Simulation summary

DFT (LDA) gives Al4In4Te2Se3S3 in P3m1 a formation energy of -0.56 eV per atom.